Crystal; Case; Theory; Remark; Result
InGaZnO4 (amorphous, low density, 5.53 g/cm³); O atom (neighbours Ga at 1.89 Å (which has 4 O), Ga at 1.92 Å (5 O), Ga at 2.05 Å (5 O), Ga at 2.07 Å (6 O)), undefected host, quenched structure no. 7, broadening width 1 eV, energies corrected to reproduce the experimental peak in ZnO; r2SCAN with a full core hole; "not checked against measurements; a learned potential made the glass"; "O K-edge XAS peak cross-section (1st of 2 peaks) 1.55 Mb; σ_peak (O K-edge, 2nd of 2 peaks) 0.83 Mb"
amorphous multicomponent oxide with In, Ga and Zn cations in a mole ratio of 1:4:1; O atom (neighbours Ga at 1.86 Å (which has 4 O), Ga at 1.91 Å (5 O), In at 2.17 Å (5 O)), undefected host, quenched structure no. 3, broadening width 1 eV, energies corrected to reproduce the experimental peak in ZnO; LAK with a full core hole on r2SCAN geometries; "not checked against measurements; a learned potential made the glass"; "O K-edge XAS peak cross-section (1st of 5 peaks) 0.89 Mb; σ_peak (O K-edge, 2nd of 5 peaks) 0.72 Mb; oxygen K-edge X-ray absorption cross section at peak 3 of 5 0.73 Mb; peak absorption cross section σ_peak at the oxygen K edge (4th peak out of 5) 0.74 Mb; peak absorption cross section σ_peak at the oxygen K edge (5th peak out of 5) 0.42 Mb"
amorphous Ga-Zn oxide (Ga:Zn = 2:1); O atom (neighbours Ga at 1.80 Å (which has 4 O), Zn at 2.03 Å (4 O), Zn at 2.06 Å (5 O), Zn at 2.14 Å (4 O)), defect-free, quenched sample 2, 1 eV broadening, energy scale calibrated to ZnO's measured peak; LAK with a full core hole on r2SCAN geometries; "not checked against measurements; a learned potential made the glass"; "O K-edge XAS peak cross-section (1st of 3 peaks) 0.97 Mb; σ_peak (O K-edge, 2nd of 3 peaks) 0.92 Mb; oxygen K-edge X-ray absorption cross section at peak 3 of 3 0.39 Mb"
amorphous multicomponent oxide with In, Ga and Zn cations in a mole ratio of 2:3:1; "O atom (of a hydroxyl; neighbours Ga at 1.88 Å (which has 4 O), Ga at 1.95 Å (5 O); H at 1.011 Å; 1.01 Å from the defect) at interstitial H (charge +1; as a hydroxyl; nearest metals Ga at 2.3 Å, Ga at 2.5 Å, Ga at 2.5 Å, Ga at 2.9 Å and Zn at 3.0 Å), broadening = 1 eV, energy calibrated to expt. ZnO peak"; r2SCAN with half a core hole; "not checked against measurements; a learned potential made the glass; includes a lasting rearrangement of the glass"; "O K-edge XAS peak cross-section (1st of 3 peaks) 0.61 Mb; σ_peak (O K-edge, 2nd of 3 peaks) 1.06 Mb; oxygen K-edge X-ray absorption cross section at peak 3 of 3 1.56 Mb"
amorphous indium-gallium oxide (2:1 In:Ga); O atom (neighbours Ga at 1.93 Å (which has 5 O), In at 2.12 Å (6 O), In at 2.23 Å (6 O), In at 2.26 Å (6 O)), undefected host, quenched structure no. 3, broadening width 1 eV, energies corrected to reproduce the experimental peak in ZnO; LAK with a full core hole on r2SCAN geometries; "not checked against measurements; a learned potential made the glass"; "O K-edge XAS peak cross-section (1st of 3 peaks) 0.87 Mb; σ_peak (O K-edge, 2nd of 3 peaks) 0.94 Mb; oxygen K-edge X-ray absorption cross section at peak 3 of 3 1.02 Mb"
amorphous indium-gallium oxide (1:2 In:Ga); "O atom (neighbours Ga at 1.91 Å (which has 4 O), Ga at 1.93 Å (5 O), In at 2.05 Å (5 O); 1.44 Å from the defect) at an O vacancy (charge +2; the missing O was bonded to 1 In and 2 Ga; nearest metals Ga at 1.7 Å, Ga at 2.0 Å, In at 2.5 Å, Ga at 3.0 Å and Ga at 3.0 Å), broadening = 1 eV, energy calibrated to expt. ZnO peak"; LAK with a full core hole on r2SCAN geometries; "not checked against measurements; a learned potential made the glass"; "O K-edge XAS peak cross-section (1st of 4 peaks) 1.24 Mb; σ_peak (O K-edge, 2nd of 4 peaks) 0.80 Mb; oxygen K-edge X-ray absorption cross section at peak 3 of 4 0.63 Mb; peak absorption cross section σ_peak at the oxygen K edge (4th peak out of 4) 0.42 Mb"
amorphous indium-gallium oxide (1:5 In:Ga); "O atom (neighbours Ga at 1.95 Å (which has 4 O), Ga at 1.98 Å (5 O), Ga at 2.01 Å (5 O), Ga at 2.27 Å (5 O); 3.87 Å from the defect) at an O vacancy (charge +2; the missing O was bonded to 1 In and 2 Ga; nearest metals Ga at 2.4 Å, Ga at 2.6 Å, In at 2.6 Å, In at 3.0 Å and Ga at 3.1 Å), broadening = 1 eV, energy calibrated to expt. ZnO peak"; r2SCAN with half a core hole; "not checked against measurements; a learned potential made the glass; includes a lasting rearrangement of the glass"; "O K-edge XAS peak cross-section (1st of 3 peaks) 1.42 Mb; σ_peak (O K-edge, 2nd of 3 peaks) 0.85 Mb; oxygen K-edge X-ray absorption cross section at peak 3 of 3 0.50 Mb"
amorphous Ga-Zn oxide (Ga:Zn = 1:1); "O atom (of a hydroxyl; neighbours Ga at 1.88 Å (which has 5 O), Zn at 2.02 Å (4 O); H at 0.994 Å; 0.99 Å from the defect) at interstitial H (charge +1; as a hydroxyl; nearest metals Zn at 2.2 Å, Ga at 2.3 Å, Zn at 2.4 Å, Zn at 2.6 Å and Ga at 2.6 Å), 1 eV broadening, energy scale calibrated to ZnO's measured peak"; LAK with a full core hole on r2SCAN geometries; "not checked against measurements; a learned potential made the glass"; X-ray absorption cross section at the single peak of the oxygen K edge 1.57 Mb
amorphous multicomponent oxide with In, Ga and Zn cations in a mole ratio of 2:1:3; O atom (neighbours Ga at 1.86 Å (which has 4 O), Zn at 1.89 Å (4 O), In at 2.15 Å (6 O)), undefected host, quenched structure no. 6, broadening width 1 eV, energies corrected to reproduce the experimental peak in ZnO; LAK with a full core hole on r2SCAN geometries; "not checked against measurements; a learned potential made the glass"; X-ray absorption cross section at the single peak of the oxygen K edge 1.25 Mb
amorphous indium-gallium oxide (3:1 In:Ga); O atom (neighbours In at 2.05 Å (which has 4 O), In at 2.14 Å (6 O), In at 2.22 Å (6 O), In at 2.51 Å (6 O)), undefected host, quenched structure no. 7, broadening width 1 eV, energies corrected to reproduce the experimental peak in ZnO; r2SCAN with a full core hole; "not checked against measurements; a learned potential made the glass"; "O K-edge XAS peak cross-section (1st of 3 peaks) 1.01 Mb; σ_peak (O K-edge, 2nd of 3 peaks) 0.87 Mb; oxygen K-edge X-ray absorption cross section at peak 3 of 3 0.49 Mb"
non-crystalline Ga2O3; O atom (neighbours Ga at 1.85 Å (which has 4 O), Ga at 1.88 Å (5 O), Ga at 2.01 Å (5 O)), undefected host, quenched structure no. 8, broadening width 1 eV, energies corrected to reproduce the experimental peak in ZnO; r2SCAN with half a core hole; "not checked against measurements; a learned potential made the glass"; "O K-edge XAS peak cross-section (1st of 2 peaks) 1.56 Mb; σ_peak (O K-edge, 2nd of 2 peaks) 1.09 Mb"